Computed values

lead ruthenium oxide (PbRuO3) [Pm-3m], at 2.5 GPa by DFT (PBE) -> density of states at the Fermi level 0.487 states/eV per atom, spin polarisation near the Fermi level -11.08 %, largest spin moment on one atom 1.175 μB